DFT results

Formula & Space group & Case & Theory & Remark & Result \\
\hline
NiInCu2 & I-4m2 & on the lattice of NiAgCu2 & DFT (r2SCAN) & - & DOS within ~0.2 eV of E$_F$ 0.409 states/eV per atom; average Fermi velocity 7.340 10⁵ m/s; largest atomic spin magnetic moment 0.000 Bohr magnetons; directionally averaged bare plasma frequency 7.176 eV; in-plane Drude plasma frequency 6.630 eV; c-axis Drude plasma frequency 8.160 eV \\
Pb$_3$ZnSe$_4$ & P4/mmm & - & DFT (r2SCAN) & - & min. optical phonon freq. at Γ (imag. as negative) -122.1 1/cm \\
Sc$_4$Pb$_3$Ge & Cm & - & DFT (r2SCAN) & - & enthalpy of formation -0.54 eV/atom \\
SrNiZnAl$_2$ & I4mm & - & PET-OMat-S (machine-learned potential) & - & isotropic shear modulus μ (Hill approximation) 29.69 GPa; E$_{VRH}$ 76.80 GPa; elastic stiffness constant C$_{11}$ 92.55 GPa; elastic stiffness constant C$_{12}$ 42.45 GPa; elastic stiffness constant C$_{13}$ 48.35 GPa; elastic stiffness constant C$_{33}$ 94.05 GPa \\
PdAgAl2 & P4/mmm & - & DFT (r2SCAN) & - & basal-plane ρλ 11.25 10⁻¹⁶ Ω m²; (ρλ)_c 12.22 10⁻¹⁶ Ω m² \\
Mo$_6$ZnSi & Pm$\bar{3}$ & - & HSE03 & - & theoretical band-gap energy 0.00 eV \\
NbMo$_3$S$_2$Se$_6$ & P3m1 & - & rVV10 & - & B$_0$ 51 GPa \\
NaTlS & P4/nmm & - & vdW-DF2 & - & theoretical band-gap energy 1.43 eV \\
Na$_2$NiZnO$_4$ & P2/m & uniaxial [100] strain of -1.2% & hybrid DFT (HSE06) & - & min. optical phonon freq. at Γ (imag. as negative) 138.6 1/cm \\
MgPd$_3$Co$_2$ & P$\bar{3}$m1 & - & LDA (VWN) & - & theoretical band-gap energy 0.00 eV \\
Ba$_2$H$_3$Br & P$\bar{3}$m1 & shear strain of +1.5% between the [11$\bar{2}$0] and [1$\bar{1}$00] directions & evGW@r2SCAN & - & theoretical band-gap energy 4.59 eV \\
AgVF6 & C2/m & +1% uniaxial strain along [010] & DFT (PBEsol) & - & maximum first-shell bond length around fluorine 1.794 Å; mean lateral strain ε$_{lat}$ -0.533 % \\
LaPdCuGa & R3m & - & r2SCAN+rVV10 & - & volume per atom 20.0 Å³/atom \\
Sn4Se3S & Cm & - & hybrid DFT (HSE06) & doubtful: it includes the strain energy of another functional's geometry & E$_{mix}$ (ref. SnS and SnSe, both I4/m) 3.303 meV/atom \\
ordered Sn$_{0.2}$Si$_{0.8}$ & I$\bar{4}$m2 & - & DFT (r2SCAN) & - & density ρ 3.374 g/cm^3; mean nearest-neighbour distance 2.422 Å; length of lattice vector a 3.996 Å; c-axis lattice parameter 28.49 Å; avg. NN distance at the Sn site (4 neighbors) 2.555 Å \\
ordered Cs$_{0.5}$Rb$_{0.5}$MgBi & P4mm & - & hybrid DFT (HSE06) & - & min. optical phonon freq. at Γ (imag. as negative) 48.91 1/cm \\
CFeMgNi$_{2}$ & P4/mmm, tetragonal & -1% axial strain in the [100] direction & MS-PBEl & - & DOS within ~0.2 eV of E$_F$ 0.631 states/eV per atom; near-E$_F$ spin polarization 42.22 %; largest atomic spin magnetic moment 1.814 Bohr magnetons \\
YAlCO & R$\bar{3}$m & - & rSCAN & - & theoretical band-gap energy 0.82 eV \\
α-SnS & Pnma & at 4.5 GPa & DFT (PBEsol) & without LO-TO splitting & highest phonon wavenumber at q = 0 (without LO–TO splitting) 284 1/cm \\
MnPd2 & C2/m & - & DFT (PBEsol) & not the ground state & B$_0$ 167 GPa \\
Lu$_3$AsS$_2$ & P$\bar{3}$m1 & - & DFT (PBEsol) & - & basal-plane ρλ 13.52 10⁻¹⁶ Ω m²; (ρλ)_c 18.11 10⁻¹⁶ Ω m²; VRH Poisson's ratio 0.256; polycrystalline longitudinal sound velocity 4.399 km/s; transverse wave speed c$_T$ in a polycrystalline solid 2.518 km/s; Debye temperature Θ$_D$ from the average sound velocity 307.8 K \\
Mg4BiAsN6 & Cm & - & DFT (r2SCAN) & - & avg. NN distance at the As site (4 neighbors) 1.819 Å \\
BaPd$_2$Cu$_3$ & P6/mmm & - & DFT (r2SCAN) & - & volume per atom 17.7 Å³/atom \\
Zn$_2$PN$_3$ & Cmc2$_1$ & uniaxial [100] strain of -2% & DFT (r2SCAN) & - & min. optical phonon freq. at Γ (imag. as negative) 130.7 1/cm; mean electronic dielectric constant ε$_∞$ 5.021; long-wavelength refractive index n$_∞$ averaged over polarisation directions 2.241 \\
chalcopyrite CuBSe$_2$ & - & (001) plane strained biaxially by +0.5% & rVV10 & - & volume per atom 17.8 Å³/atom \\
YScAu$_2$Ge$_2$ & P3m1 & (0001) plane strained biaxially by -0.8% & DFT (r2SCAN) & - & length of lattice vector a 4.339 Å; c-axis lattice parameter 7.209 Å; density ρ 9.508 g/cm^3; mean nearest-neighbour distance 2.688 Å; minimum first-shell coordination distance d$_{min}$ of Sc 2.852 Å; maximum first-shell bond length around scandium 3.613 Å \\
Mo$_2$Ni & I4/mcm & - & EAM (force field) & without LO-TO splitting & highest phonon wavenumber at q = 0 (without LO–TO splitting) 342 1/cm \\
Sc$_3$HfAl$_2$C$_2$ & P3m1 & - & DFT (PBEsol) & - & enthalpy of formation -0.54 eV/atom \\
TiHf$_2$S$_4$Se$_2$ & P$\bar{3}$m1 & - & r2SCAN+rVV10 & - & elastic stiffness constant C$_{33}$ 38.07 GPa; elastic stiffness constant C$_{44}$ 11.24 GPa; VRH Poisson's ratio 0.217 \\
ordered Ba$_{0.5}$Ca$_{0.5}$Zn$_{0.5}$Mg$_{0.5}$ & F$\bar{4}$3m & - & r2SCAN+rVV10 & - & enthalpy of formation -0.06 eV/atom \\
Mg4Cd2TeSe5 & P1 & +1% uniaxial strain along [001] & DFT (r2SCAN) & without LO-TO splitting & highest phonon wavenumber at q = 0 (without LO–TO splitting) 294 1/cm \\
Zn$_3$InAlSe$_5$S & R3 & - & DFT (PBEsol) & - & mean electronic dielectric constant ε$_∞$ 7.134; long-wavelength refractive index n$_∞$ averaged over polarisation directions 2.671 \\